Simulation summary

| Crystal | Case | Functional | Remark | Mean energy of the Bi s level in the conduction band (above the valence band edge) [eV] | Bottom of the Bi s level in the conduction band (above the valence band edge) [eV] | Top of the Bi s level in the conduction band (above the valence band edge) [eV] | Filling of the Bi s level in the conduction band [%] | Share on Bi of the Bi s level in the conduction band [%] |
|---|---|---|---|---|---|---|---|---|
| zinc-blende SiC (3C, F-43m) with 3.12% Bi substitution on the Si sublattice (1.5×10²¹ dopants/cm³) | periodic dopants in charge state q = 0, undoped lattice parameters from r2SCAN, w/o SOC | HSE06 on r²SCAN geometries | not checked against measurements | 4.20 | 4.20 | 4.20 | 0.0 | 33 |